Simulation summary

H3PO4-mediated Si–O bond scission in the SiO2 model cluster Si(OH)F2-OSiH3 in water, 3 additional explicit water molecules, 1 M etchant, associative mechanism by PBE0-D3(BJ)/SMD//B3LYP-D4 (remark: this method missed its lab check; the change with temperature is unreliable) → per-bond log10 TST rate (rate in s⁻¹) for 1 M etchant at T = 80 °C 4.0, per-bond log10 TST rate (rate in s⁻¹) for 1 M etchant at T = 160 °C 3.7
aqueous cleavage of the Si-O bond of Si(CH2Cl)(OH)2-OSiH3 (a cluster model of a low-k film or a silane's monolayer) by HF, 3 additional explicit water molecules, 1 M etchant, associative mechanism by DLPNO-CCSD(T)/CBS//B3LYP-D4 plus ωB97M-V/SMD solvation (remark: this method missed its lab check; the change with temperature is unreliable) → per-bond log10 TST rate (rate in s⁻¹) for 1 M etchant at T = 80 °C 1.5
HF-mediated Ge–Si bond scission in the SiGe model cluster GeH(OH)2-SiH3 in water, 3 additional explicit water molecules, 1 M etchant, associative mechanism by r2SCAN-D4/SMD//B3LYP-D4 (remark: this method missed its lab check; the change with temperature is unreliable; ωB97M-V's barriers for Ge and SiGe are far above those from measured etch rates) → per-bond log10 TST rate (rate in s⁻¹) for 1 M etchant at T = 80 °C -10.2
H2SO4-mediated W–O bond scission in the WO3 model cluster WO2(OH)-OWO2OH in water, 3 additional explicit water molecules, 1 M preassociated etchant, incoming ligand binds to the metal first by r2SCAN-D4/SMD//B3LYP-D4 (remark: this method missed its lab check; the change with temperature is unreliable; a lower path may exist; the metal has fewer neighbors than in many solids, so may react far more easily than its film; the metal may hold too few waters; ωB97M-V's barriers on metals are below measured ones; forms with a further bridge, which can be much lower, were left out) → log₁₀(k_TST/s⁻¹) per bond (80 °C, [preassociated etchant] = 1 M) 6.7, log₁₀(k_TST/s⁻¹) per bond (160 °C, [preassociated etchant] = 1 M) 7.8
combined attack of H3PO4(aq) and H3O⁺(aq) that cleaves the Si–N bond in silicon nitride modeled as the cluster Si(OH)3-NH2, 3 additional explicit water molecules, 1 M preassociated etchant, associative pathway by PBE0-D3(BJ)/SMD//B3LYP-D4 (remark: this method missed its lab check; the change with temperature is unreliable; ωB97M-V's Si-N barriers are far below those from measured etch rates) → log₁₀(k_TST/s⁻¹) per bond (80 °C, [preassociated etchant] = 1 M) 9.4, log₁₀(k_TST/s⁻¹) per bond (160 °C, [preassociated etchant] = 1 M) 10.3
silicon nitride Si-N scission by HF2⁻ with NH4⁺ (aqueous, cluster model Si(OH)3-NHSiH3), 3 additional explicit water molecules, 1 M preassociated etchant, associative pathway by r2SCAN-D4/SMD//B3LYP-D4 (remark: this method missed its lab check; the change with temperature is unreliable; ωB97M-V's Si-N barriers are far below those from measured etch rates) → log₁₀(k_TST/s⁻¹) per bond (80 °C, [preassociated etchant] = 1 M) 4.3
Si–O bond scission by the OH⁻ ion in water for the SiH(OH)2–OSiH3 cluster model of hydrogen silsesquioxane (HSQ), 3 additional explicit water molecules, 1 M etchant, associative mechanism by DLPNO-CCSD(T)/CBS//B3LYP-D4 plus ωB97M-V/SMD solvation (remark: this method missed its lab check; the change with temperature is unreliable) → per-bond log10 TST rate (rate in s⁻¹) for 1 M etchant at T = 80 °C 4.8
reaction of HCl with the hafnium silicate model compound Hf(OH)3-OSi(OH)3 to break the Hf–O bond under aqueous conditions, 3 additional explicit water molecules, 1 M preassociated etchant, incoming ligand binds to the metal first by LC-ωPBE-D3(BJ)/SMD//B3LYP-D4 (remark: this method missed its lab check; the change with temperature is unreliable; rough, as its top isn't a saddle; the metal has fewer neighbors than in many solids, so may react far more easily than its film; the metal may hold too few waters; ωB97M-V's barriers on metals are below measured ones; forms with a further bridge, which can be much lower, were left out) → log₁₀(k_TST/s⁻¹) per bond (80 °C, [preassociated etchant] = 1 M) 2.1
the aqueous cleavage of the Si-N bond of Si(OH)3-N(CH3)2 (a cluster model of SiCN) by HF2⁻, 3 further explicit waters, etchant at 1 mol/L, associative path by LC-ωPBE-D3(BJ)/SMD//B3LYP-D4 (remark: this method missed its lab check; the change with temperature is unreliable; ωB97M-V's Si-N barriers are far below those from measured etch rates) → per-bond log10 TST rate (rate in s⁻¹) for 1 M etchant at T = 80 °C 8.0
aqueous cleavage of the Si-H bond of Si(OSiH3)3-H (a cluster model of silicon's native oxide) by OH⁻ with N(CH3)4⁺, 3 additional explicit water molecules, 1 M preassociated etchant, associative pathway by ωB97M-V/C-PCM//B3LYP-D4 (remark: this method missed its lab check; the change with temperature is unreliable) → log₁₀(k_TST/s⁻¹) per bond (80 °C, [preassociated etchant] = 1 M) 4.3
breaking of the Ge–F bond in aqueous [GeF4-F]⁻ by the OH⁻ ion, 3 additional explicit water molecules, 1 M etchant, associative mechanism by r2SCAN-D4/SMD//B3LYP-D4 (remark: this method missed its lab check; the change with temperature is unreliable; continuum solvation is poor at so high a charge) → per-bond log10 TST rate (rate in s⁻¹) for 1 M etchant at T = 80 °C 4.1
the aqueous cleavage of the B-O bond of [B(OH)3-OH]⁻ by HF, 3 further explicit waters, etchant at 1 mol/L, dissociative path by PBE0-D3(BJ)/SMD//B3LYP-D4 (remark: this method missed its lab check; the change with temperature is unreliable) → per-bond log10 TST rate (rate in s⁻¹) for 1 M etchant at T = 80 °C 7.8
HF-mediated Ge–Sn bond scission in the GeSn model cluster GeH3-SnH3 in water, adduct-free direct pathway, 1 M etchant, 3 added explicit waters by r2SCAN-D4/SMD//B3LYP-D4 (remark: this method missed its lab check; the change with temperature is unreliable) → per-bond log10 TST rate (rate in s⁻¹) for 1 M etchant at T = 80 °C -8.0
reaction of HF with the Si native oxide cluster model Si(OSiH3)3-H in water, breaking the Si–H bond, 3 additional explicit water molecules, 1 M etchant, associative mechanism by LC-ωPBE-D3(BJ)/SMD//B3LYP-D4 (remark: this method missed its lab check; the change with temperature is unreliable) → per-bond log10 TST rate (rate in s⁻¹) for 1 M etchant at T = 80 °C -1.4
Si–N bond cleavage by aqueous OH⁻ in the silicon nitride cluster model Si(OH)3-NHSiF3, 3 additional explicit water molecules, 1 M etchant, associative mechanism by PBE0-D3(BJ)/SMD//B3LYP-D4 (remark: this method missed its lab check; the change with temperature is unreliable; a lower path may exist; ωB97M-V's Si-N barriers are far below those from measured etch rates) → per-bond log10 TST rate (rate in s⁻¹) for 1 M etchant at T = 80 °C -0.4
aqueous cleavage of the Hf-O bond of Hf(OH)3-OZr(OH)3 (a cluster model of doped or mixed HfO2) by H3PO4, plus 3 explicit H2O, etchant conc. 1 M, route beginning with attachment of the incoming group to the metal by ωB97M-V/C-PCM//B3LYP-D4 (remark: this method missed its lab check; the change with temperature is unreliable; rough, as its top isn't a saddle; B3LYP-D4 and ωB97M-V disagree, so the saddle may be misplaced; the metal has fewer neighbors than in many solids, so may react far more easily than its film; the metal may hold too few waters; ωB97M-V's barriers on metals are below measured ones; forms with a further bridge, which can be much lower, were left out) → per-bond log10 TST rate (rate in s⁻¹) for 1 M etchant at T = 80 °C -7.1, per-bond log10 TST rate (rate in s⁻¹) for 1 M etchant at T = 160 °C -3.8